First-principles data

tetragonal TiZnN$_2$ in I$\bar{4}$2d, carriers: electrons / HSE06 / minimum vertical separation between the two lowest conduction bands near the CBM (HSE06, up to 5 eV) 1.39 eV